Calculated properties

Task: estimate the LDA result for the (110) facet of ScRhPtZn (F4̄3m, #216) (film 6.6 angstroms in thickness) (remark: doubtful: it includes the strain energy of another functional's geometry).
Answer: surface formation energy 2.0 J/m²

Task: estimate the HSE06 result for Ga₆Al₂PNAs₆ (Amm2, #38) (remark: doubtful).
Answer: theoretical band-gap energy 0.3 eV

Task: estimate the PBEsol result for the (100) facet of MnAuO₃ (P2₁/m, #11) (film 4.4 angstroms in thickness) (remark: not the ground state).
Answer: surface formation energy 0.5 J/m²

Q: What does PBEsol give for Zr₂IrCo (Cmcm, #63)?
A: The DOS near EF (about ±0.4 eV) is 0.607 states/eV per atom, the isotropic shear modulus μ (Hill approximation) is 56.28 GPa, the VRH Young's modulus is 152.8 GPa, the Poisson's ratio νH in the Hill approximation is 0.358, the aggregate compressional wave velocity VP is 4.898 km/s and the polycrystalline transverse sound velocity is 2.305 km/s.

Q: What does HSE06 give for niobium at the indium position (NbIn) in NaCl-type indium monoselenide (1 out of 16) (remark: doubtful)?
A: The energy of substitution is -0.2 eV.

Q: What does r2SCAN give for a neutral nitrogen monovacancy (VN) (site 2 of 4) in ordered In₀.₇₅Al₀.₂₅N (Pc, #7) (simulation box of 32 atoms)?
A: The average nearest-neighbor outward relaxation at the defect site is -0.018 Å and the largest atomic shift in the host crystal is 0.320 Å.

Q: What does PBEsol give for palladium at the zinc position (Pd_Zn) in zinc metavanadate (C2, #5) (1 out of 4) (remark: doubtful: this method may have relaxed the cell to another structure than the given one)?
A: The a is 9.795 Å, the b is 3.580 Å, the cell parameter along the c axis is 6.792 Å, the average of the 4 shortest interatomic distances from the doping site is 1.967 Å and the ΔV_atom/V_atom is -1.827 %.

Q: What does r2SCAN+SOC give for strontium at the calcium position (SrCa) in CaRu₂P₂ (I4/mmm, #139) (1 out of 5)?
A: The DOS near EF (about ±0.4 eV) is 0.288 states/eV per atom.

Task: estimate the AM05 result for a neutral tellurium monovacancy (VTe) (site 6 of 6) in MgCd₂Zn₃Te₆ (Pmm2, #25) (24-atom cell, μi = μi(pure element)) (remark: doubtful: it includes the strain energy of another functional's geometry).
Answer: E_f 3.0 eV

Q: What does rVV10 give for mercury at the antimony position (HgSb) in tetradymite-type Sb₂SeTe₂ (1 out of 14)?
A: The theoretical HOMO-LUMO energy gap ΔEHL is 0.000 eV.

Task: estimate the rev-vdW-DF2 result for Hf₄Nb₃C₇ (C2/m, #12).
Answer: DOS near EF (about ±0.4 eV) 0.281 states/eV per atom

Q: What does r2SCANh give for a neutral selenium monovacancy (VSe) (next to 3 Ca, 2 Mn and 1 Sn) in Ca₂MnSnSe₄ (P2/m, #10) (simulation box of 32 atoms)?
A: The theoretical largest energy gap near the Fermi level is 0.915 eV, the theoretical HOMO-LUMO energy gap ΔEHL is 0.915 eV, the net spin magnetic moment per cell is 20 Bohr magnetons and the highest spin magnetic moment among all atomic sites is 4.674 Bohr magnetons.

Q: What does PBEsol give for the (101) surface of Y5PdCu4 (P4/mmm) (10.1 Å film)?
A: The surface formation energy is 1.5 J/m².

Task: estimate the TM result for the (001) facet of CoS₂Cl₂ (C2/m, #12) (film 20.9 angstroms in thickness) (remark: doubtful: it includes the strain energy of another functional's geometry).
Answer: surface formation energy 0.5 J/m²

Q: What does r2SCAN give for the (110) facet of SrNiSi (P2₁3, #198) (film 8.8 angstroms in thickness)?
A: The DOS near EF (about ±0.2 eV) is 0.444 states/eV per atom.

Task: estimate the r2SCAN+D3(BJ) result for iodine at the selenium position (ISe) (next to 1 Cd and 3 Mg) in MgCdZnSe₃ (P3m1, #156) (1 out of 12).
Answer: energy of substitution 1.9 eV

Task: estimate the HSE06 result for titanium at the tungsten position (TiW) in BWO (Aea2, #41) (1 out of 4).
Answer: theoretical largest energy gap near the Fermi level 2.405 eV and theoretical HOMO-LUMO energy gap ΔEHL 2.405 eV

Q: What does LDA+SOC give for SnW3Se8 (P-3m1) (remark: doubtful: it includes the strain energy of another functional's geometry)?
A: The E_form is -0.2 eV/atom.

Task: estimate the PET-OMat-S (machine-learned potential) result for CrRh₂ (I4/mmm, #139).
Answer: elastic tensor component C44 152.2 GPa, Poisson's ratio νH in the Hill approximation 0.258, aggregate compressional wave velocity VP 6.104 km/s, polycrystalline transverse sound velocity 3.485 km/s and θD from elastic constants 487.0 K

Task: estimate the r2SCAN result for HfAsP (P4/nmm).
Answer: DOS near EF (about ±0.4 eV) 0.307 states/eV per atom

Task: estimate the HSE06 result for YPt₂Ge (Pnma, #62).
Answer: DOS near EF (about ±0.4 eV) 0.280 states/eV per atom

Task: estimate the HSEsol result for a neutral iridium monovacancy (VIr) (site 2 of 3) in La₂Ir₄CuSi₃ (P4̄m2, #115) (simulation box of 30 atoms).
Answer: DOS near EF (about ±0.4 eV) 0.391 states/eV per atom

Q: What does HSE06 give for the (101̄0) facet of Sc₂MnRh₃ (P3̄m1, #164) (film 11.5 angstroms in thickness)?
A: The WF is 3.5 eV.

Task: estimate the LDA result for Cs₂CaCd₂Te₄ (C2/m, #12).
Answer: theoretical largest energy gap near the Fermi level 1.337 eV and theoretical HOMO-LUMO energy gap ΔEHL 1.337 eV